DFT results

crystal & symmetry & method & remark & conduction-band effective mass [mₑ] \\
\hline
triclinic Ca2C4N4SeS3 & P1 & PBEsol & doubtful & 1.26 \\
Ca2Ge2TeSe3 & Pm & GLLB-SC & - & 0.29 \\
trigonal ScGa3Al4N8 & P3m1 & LDA & - & 0.95 \\
rhombohedral MgLa2HfO6 & R-3 & PBEsol & - & 2.40 \\
LiAgAlGaS4 & I-4 & PBEsol & - & 0.27 \\
trigonal BaCdO2 & P3_121 & SCAN+rVV10 & - & 0.42 \\
trigonal Ca2MgTe3 & P-3m1 & WC & - & 0.39 \\
rhombohedral ScBiS3 & R3c & r2SCAN & - & 0.75 \\
orthorhombic Cs2PtP2 & Cmcm & PBEsol & - & 0.61 \\
monoclinic AlGe3C3N & Pm & r2SCAN & - & 0.40 \\
monoclinic Cd3Sc3P3SeS2 & Cm & BEEF-vdW & - & 0.26 \\
tetragonal GaAl4Sb5 & I-4m2 & PBEsol & - & 0.12 \\
trigonal NaLiNb2S4 & P-3m1 & LDA (VWN) & - & 0.56 \\
orthorhombic Cd3Hg2S2Te3 & Imm2 & HSE06 & - & 0.08 \\
monoclinic KLiSnS2 & C2/m & PBEsol & - & 0.31 \\
tetragonal Cd5S4Te & I-4 & r2SCAN & - & 0.13 \\
monoclinic Y3Sc2InN6 & C2/m & PBEsol & doubtful & 0.30 \\
Fr2RbBiH5F & I4mm & HSE12 & - & 0.49 \\
orthorhombic Rb2TaNbO6 & Amm2 & PBEsol & - & 0.48 \\
tetragonal CaGaAlTe4 & P4/nbm & PBEsol & - & 0.22 \\
tetragonal K2GaF5 & P4/mmm & optB88-vdW & - & 0.61 \\
rhombohedral NaLi2WO3F3 & R3 & PBEsol & - & 4.52 \\
orthorhombic Rb2PbBrI3 & Immm & PBEsol & - & 0.19 \\
orthorhombic Rb2In4IClBr4 & Cmmm & HSE06 & - & 0.40 \\